DFT results

crystal	case	theory	remark	axial ⁹¹Zr hyperfine coupling b (A∥ = a + 2b) [MHz]
m-zirconium oxide	Mn-on-Zr substitution, charge -1, spin 2, about C1 symmetry, nucleus: Zr with 7 O at 2.05 to 2.28 Å, 3.13 Å from the atom with the most spin	r²SCAN on HSE06 geometries	hardly checked against measurements for such a metal; the isotropic part lacks core polarization; in a test radical the isotropic part was over 25% off the all-electron value	-0.43